FeMnZr in Amm2, no. 38
functional: DFT-PBEsol
⟨γ⟩_Wulff: 2.709 J/m^2
equilibrium morphology flatness: 1
degree of elongation of the equilibrium particle shape: 1.03
sphericity of the equilibrium crystal shape: 0.97
formation energy ΔE<sub>f</sub> for a 5 nm crystallite: 0.056 eV/atom

CoFe<sub>6</sub>Si in R3m, no. 160
functional: r²SCAN+rVV10
⟨γ⟩_Wulff: 2.82 J/m^2
equilibrium morphology flatness: 1
degree of elongation of the equilibrium particle shape: 1.01
sphericity of the equilibrium crystal shape: 0.97
formation energy ΔE<sub>f</sub> for a 5 nm crystallite: 0.071 eV/atom

Ga<sub>2</sub>MoTi<sub>3</sub> in P-3m1, no. 164
functional: DFT (r2SCAN)
⟨γ⟩_Wulff: 2.29 J/m^2
fractional area of the dominant set of symmetry-equivalent faces on the Wulff polyhedron: 27 %
equilibrium morphology flatness: 1.024
degree of elongation of the equilibrium particle shape: 1
sphericity of the equilibrium crystal shape: 0.97
formation energy ΔE<sub>f</sub> for a 5 nm crystallite: -0.229 eV/atom

beta-ZrSi
functional: DFT (r2SCAN)
⟨γ⟩_Wulff: 1.726 J/m^2
fractional area of the dominant set of symmetry-equivalent faces on the Wulff polyhedron: 72 %
equilibrium morphology flatness: 1.01
degree of elongation of the equilibrium particle shape: 1.22
sphericity of the equilibrium crystal shape: 0.89
formation energy ΔE<sub>f</sub> for a 5 nm crystallite: -0.724 eV/atom

CaSnB<sub>2</sub>O<sub>6</sub> in R-3, no. 148
functional: r²SCAN+rVV10
⟨γ⟩_Wulff: 1.13 J/m^2
fractional area of the dominant set of symmetry-equivalent faces on the Wulff polyhedron: 47 %
equilibrium morphology flatness: 1.068
degree of elongation of the equilibrium particle shape: 1
sphericity of the equilibrium crystal shape: 0.91
formation energy ΔE<sub>f</sub> for a 5 nm crystallite: -2.583 eV/atom

Zn<sub>3</sub>Fe<sub>13</sub> in Pm-3m, no. 221
functional: DFT (r2SCAN)
⟨γ⟩_Wulff: 2.179 J/m^2
equilibrium morphology flatness: 1
degree of elongation of the equilibrium particle shape: 1
sphericity of the equilibrium crystal shape: 0.96
formation energy ΔE<sub>f</sub> for a 5 nm crystallite: 0.225 eV/atom

SnLa<sub>2</sub>O<sub>5</sub> in Pnma, no. 62
functional: DFT (r2SCAN)
⟨γ⟩_Wulff: 0.911 J/m^2
fractional area of the dominant set of symmetry-equivalent faces on the Wulff polyhedron: 52 %
equilibrium morphology flatness: 1.2
degree of elongation of the equilibrium particle shape: 1.22
sphericity of the equilibrium crystal shape: 0.88
formation energy ΔE<sub>f</sub> for a 5 nm crystallite: -2.910 eV/atom

Mn2Fe3Ga3 in C2/m
functional: DFT (r2SCAN)
⟨γ⟩_Wulff: 1.45 J/m^2
equilibrium morphology flatness: 1
degree of elongation of the equilibrium particle shape: 1.07
sphericity of the equilibrium crystal shape: 0.92
formation energy ΔE<sub>f</sub> for a 5 nm crystallite: 0.120 eV/atom

Zn<sub>3</sub>Ni<sub>2</sub>Ca in P6/mmm, no. 191
functional: r²SCAN+rVV10
⟨γ⟩_Wulff: 1.505 J/m^2
fractional area of the dominant set of symmetry-equivalent faces on the Wulff polyhedron: 40 %
equilibrium morphology flatness: 1
degree of elongation of the equilibrium particle shape: 1.23
sphericity of the equilibrium crystal shape: 0.96
formation energy ΔE<sub>f</sub> for a 5 nm crystallite: -0.103 eV/atom

ZrGd<sub>2</sub>O<sub>5</sub> in Pnma, no. 62
functional: DFT (r2SCAN)
⟨γ⟩_Wulff: 1.01 J/m^2
fractional area of the dominant set of symmetry-equivalent faces on the Wulff polyhedron: 48 %
equilibrium morphology flatness: 1.152
degree of elongation of the equilibrium particle shape: 1.06
sphericity of the equilibrium crystal shape: 0.88
formation energy ΔE<sub>f</sub> for a 5 nm crystallite: -3.576 eV/atom

CuZr<sub>4</sub>O<sub>2</sub> in Cmcm, no. 63
functional: DFT-PBEsol
⟨γ⟩_Wulff: 1.82 J/m^2
fractional area of the dominant set of symmetry-equivalent faces on the Wulff polyhedron: 21 %
equilibrium morphology flatness: 1.034
degree of elongation of the equilibrium particle shape: 1
sphericity of the equilibrium crystal shape: 0.95
formation energy ΔE<sub>f</sub> for a 5 nm crystallite: -1.452 eV/atom

ZrSrO<sub>3</sub> in Pnma, no. 62
functional: r²SCAN+rVV10
⟨γ⟩_Wulff: 1.50 J/m^2
fractional area of the dominant set of symmetry-equivalent faces on the Wulff polyhedron: 39 %
equilibrium morphology flatness: 1
degree of elongation of the equilibrium particle shape: 1.01
sphericity of the equilibrium crystal shape: 0.941
formation energy ΔE<sub>f</sub> for a 5 nm crystallite: -3.490 eV/atom